{"formula": "Fe2CoGe", "sg": "F-43m", "case": "+2% biaxial (110) strain at constant perpendicular cell length", "xc": "PBEsol", "mean NN distance [Å]": 2.454, "min. Co–1NN distance [Å]": 2.453, "maximum distance from Co to its first-shell neighbors [Å]": 2.490}
{"formula": "xenon(IV) fluoride (XeF4)", "sg": "I4/m", "case": "sheared by +3% between the [001] and [110] axes", "xc": "HSE06+D3", "mean NN distance [Å]": 1.949, "min. F–1NN distance [Å]": 1.949, "maximum distance from F to its first-shell neighbors [Å]": 1.949}
{"formula": "HfTiZr4Si4", "sg": "P4/m", "case": "+2% biaxial (001) strain at constant perpendicular cell length", "xc": "r2SCAN", "mean NN distance [Å]": 2.664, "min. Ti–1NN distance [Å]": 2.796, "maximum distance from Ti to its first-shell neighbors [Å]": 2.796}
{"formula": "In3GaSe3S", "sg": "R3m", "case": "sheared by +2.4% between the [11-20] and [0001] axes", "xc": "r2SCAN+D3(BJ)", "mean NN distance [Å]": 2.568, "min. Se–1NN distance [Å]": 2.509, "maximum distance from Se to its first-shell neighbors [Å]": 2.621}
{"formula": "L10 TiIr", "case": "sheared by +3.6% between the [001] and [100] axes", "xc": "r2SCAN", "mean NN distance [Å]": 2.669, "min. Ir–1NN distance [Å]": 2.669, "maximum distance from Ir to its first-shell neighbors [Å]": 2.920}
{"formula": "Ta3TiC2Pb2", "sg": "P3m1", "case": "in the Ta3TiC2Ge2 lattice", "xc": "r2SCAN", "mean NN distance [Å]": 2.282, "⟨dNN⟩ (Pb site, 6-fold coordination) [Å]": 2.801}
{"formula": "PbFI", "case": "sheet, uniaxial strain of +2% in the sheet plane, transverse to the shortest primitive vector, no Poisson relaxation", "xc": "PBEsol", "mean NN distance [Å]": 2.800, "distance between the outermost atomic planes [Å]": 6.036, "min. F–1NN distance [Å]": 2.527, "maximum distance from F to its first-shell neighbors [Å]": 2.555}
{"formula": "Si2CN4", "sg": "Aea2", "case": "uniaxially strained by +1% along [010], zero transverse strain", "xc": "HSE06", "mean NN distance [Å]": 1.494, "min. N–1NN distance [Å]": 1.202, "maximum distance from N to its first-shell neighbors [Å]": 1.735}
{"formula": "PtCoSn", "sg": "C2/m", "case": "in the PtCoGa lattice", "xc": "PBEsol", "mean NN distance [Å]": 2.550, "⟨dNN⟩ (Sn site, 12-fold coordination) [Å]": 2.671}
{"formula": "PbZn3SeTe3", "sg": "Amm2", "case": "on the lattice of HgZn3SeTe3", "xc": "r2SCAN", "mean NN distance [Å]": 2.603, "⟨dNN⟩ (Pb site, 4-fold coordination) [Å]": 2.939}
{"formula": "Ti4NiAg", "sg": "P4/mmm", "case": "+2% biaxial strain in the (110) plane, other dimensions held", "xc": "r2SCAN", "mean NN distance [Å]": 2.732, "min. Ti–1NN distance [Å]": 2.613, "maximum distance from Ti to its first-shell neighbors [Å]": 3.106}
{"formula": "FrAgSnCl2F4", "sg": "C2", "case": "+1.6% biaxial strain in the (001) plane, other dimensions held", "xc": "HSE06", "mean NN distance [Å]": 2.281, "min. Cl–1NN distance [Å]": 2.451, "maximum distance from Cl to its first-shell neighbors [Å]": 2.651}